According to HSE06 with spin–orbit coupling, negative charge carriers (e⁻) in Bi4 Ge1 Te7 (P-3m1, no. 164) has a highest power factor over relaxation time (with a coefficient of at least 100 microvolt per K, 300 K) of 1.8 ×10¹⁰ W/(m K² s), a highest power factor over relaxation time (with a coefficient of at least 100 microvolt per K, 600 K) of 7.3 ×10¹⁰ W/(m K² s) and a highest power factor over relaxation time (with a coefficient of at least 100 microvolt per K, 900 K) of 13 ×10¹⁰ W/(m K² s).
According to r2SCAN, the Ti-Fe-Rh compound Ti$_8$FeRh$_3$ (P4/mmm, no. 123) has an elastic constant (C12) of 79.6 GPa.
According to r2SCAN, TlCuCr4Se8 (F-43m) has a spin polarisation at Fermi level of 73 %.
According to r2SCAN, chalcopyrite AgGaS$_2$ (I-42d, no. 122) has a mean linear thermal expansion at 300 K of 7.3 ppm/K, a mean linear thermal expansion from 300 to 1000 K of 8.1 ppm/K, a fully quasi harmonic thermal expansion at 300 K of 7.6 ppm/K and a mean Gruneisen parameter at 300 K of 0.84. In experiments on AgGaS2 (I-42d), the linear thermal expansion coefficient is 3.33 10⁻⁶/K (chalcopyrite, 301 K, average over axes, X-ray powder diffraction).
At the r²SCAN+rVV10 level, TiAl (101) deposited on SiO$_2$ (0001) (quartz structure) shows a spacing of 3.24 Å.
According to r2SCAN, Ga2 Ir2 Ni1 Zn1 Zr3 (Amm2, no. 38) has a field gradient Vzz (Ir) of 38.3 ×10²¹ V/m² and a field gradient's asymmetry (Ir) of 0.01.
According to r²SCAN with spin–orbit coupling, negative charge carriers (e⁻) in As1 Cu1 Si1 Zr1 (P4/nmm, no. 129) (remark: The undoped crystal's own electrons and holes change the coefficient by 10 μV/K or more up to 10²¹ per cm³ at 300 K, up to 10²¹ at 600 K and up to 10²¹ at 900 K, and the second set's often at heavier doping and lower temperature too. Those values hang on the overlap, and on giving electrons and holes the same relaxation time. r2SCAN can close a real gap. HSE06 gives these bands no gap) has a Seebeck coefficient at 300 K (doping 1e+18 per cm³) of -6 μV/K, a Seebeck coefficient at 300 K (doping 1e+19 per cm³) of -6 μV/K, a Seebeck coefficient at 300 K (doping 1e+20 per cm³) of -6 μV/K and a Seebeck coefficient at 300 K (doping 1e+21 per cm³) of -2 μV/K.
At the r²SCAN+rVV10 level, IrMoTe4 (P1) shows a mean Bader charge (Ir) of -0.43 e, a mean Bader charge (Mo) of 0.77 e and a mean Bader charge (Te) of -0.08 e.
According to r²SCAN shifted to the HSE06 gap, Ag2 F8 Ge1 K1 (P-1, no. 2) has a refractive index at 589 nm of 1.32.
At the r²SCAN+rVV10 level, a film of Pd$_3$S (001) on AlSb (110) shows an interface dipole of 0.72 eV.
According to r2SCAN, the Co-Ir-Pd compound CoIr$_2$Pd (R-3m, no. 166) has a quadrupole coupling size (Ir) of 81.1 MHz and a highest NQR line (Ir) of 40.5 MHz.
According to r²SCAN with spin–orbit coupling, P2S7 (P-1) has a undoped conductivity over relaxation time (best conducting, 900 K) of 3.6e-05 ×10¹⁸ per Ω m s, a undoped conductivity over relaxation time (second, 900 K) of 3.2e-05 ×10¹⁸ per Ω m s and a undoped conductivity over relaxation time (third, 900 K) of 4.3e-06 ×10¹⁸ per Ω m s.